O vacancy in the interfacial region of orthorhombic HfO2(100) on amorphous SiO2, d = 0.3 Å from interface 1, in the o-HfO2 region
functional: HISS
remark: one site in one model; a metastable level in HSE06; includes a wider rearrangement of the stack; the same calculation in HSE06 missed its lab check
transition level above valence band of orthorhombic HfO2 (+2/+1): 5.38 eV
transition level above valence band of orthorhombic HfO2 (+1/0): 3.57 eV